Computed values

ZrMoGe (#62), $\mathrm{V_{Mo}}$ (q = 0), Mo-rich | r2SCAN | E$_f$ 1.69 eV
ScAsS$_3$ (#62), $\mathrm{Se_{As}}$ | r2SCAN+rVV10 with HSE06 band edges | charge-state transition level (0/+) referenced to the VBM 0.59 eV | charge-state transition level (0/+) under the CBM 1.00 eV | charge-state transition level (-/0) referenced to the VBM 1.03 eV | charge-state transition level (-/0) under the CBM 0.56 eV
Ag$_2$CdSnSe$_2$S$_2$ (#42), $\mathrm{F_{Se}}$ | r2SCAN+rVV10 with HSE06 band edges (remark: further charges may be stable) | charge-state transition level (-/+) referenced to the VBM 0.80 eV | charge-state transition level (-/+) under the CBM 0.11 eV
InAlN$_2$ (#33), $\mathrm{N_{Al}}$, in equilibrium with the phases into which the crystal would decompose | r2SCAN with HSE06 band edges | formation energy at the VBM for charge state +2 3.85 eV | formation energy at the VBM for charge state +1 4.80 eV | formation energy at the VBM for charge state 0 7.36 eV